According to WC, NiAgGa4 (P4/mmm) (remark: doubtful: it includes the strain energy of another functional's geometry) has a ΔHf of -0.14 eV atom⁻¹. According to r2SCAN, PdSiS (Pca21) has a ΔHf of -0.58 eV atom⁻¹.